Simulation summary

Q: What does DFT (PBEsol) give for Fe2NiPdTe8 (space group C2/m)?
A: The average nearest-neighbor distance at the 6-coordinate Ni site is 2.576 Å.